DFT results

compound; case; functional; result
gaseous NiO⁺; quartet, cation of: nickel monoxide; ωB97X-D3(BJ); Ni-O distance 1.639 Å
gaseous Ni(dmap)2⁻; doublet, anion of: bis(1-dimethylamino-2-propoxo)nickel; ωB97X-D3(BJ); "Ni-O distance (center to ligand) 2.019 Å; Ni-N distance (center to ligand) 2.133 Å; N-Ni-N angle 180 degrees; smallest N-Ni-O angle 85 degrees; largest N-Ni-O angle 95 degrees; O-Ni-O angle 175 degrees"
product complex of the gas-phase silylation Ni(acac)2 + SiH4 → Ni(SiH3)(acac) + Hacac; "triplet; Hacac: acetylacetone (enol), acac: acetylacetonate"; ωB97X-D3(BJ); "Ni-O distance (bond that the reaction breaks) 2.10 Å; Ni-O Mayer bond order (bond that the reaction breaks) 0.24; H-Si distance (bond that the reaction breaks) 4.82 Å; H-Si Mayer bond order (bond that the reaction breaks) 0.00; Ni-Si distance (bond that the reaction forms) 2.34 Å; Ni-Si Mayer bond order (bond that the reaction forms) 0.90"
reactant complex of the gas-phase silylation Ni(acac)2 + Si2H6 → Ni(SiH3)(acac) + SiH3OC(CH3)(CHC(CH3)(O)); "triplet; acac: acetylacetonate"; ωB97X-D3(BJ); "Ni-O distance (bond that the reaction breaks) 1.94 Å; Ni-O Mayer bond order (bond that the reaction breaks) 1.00; Si-Si distance (bond that the reaction breaks) 2.32 Å; Si-Si Mayer bond order (bond that the reaction breaks) 0.93; Ni-Si distance (bond that the reaction forms) 3.07 Å; Ni-Si Mayer bond order (bond that the reaction forms) 0.12"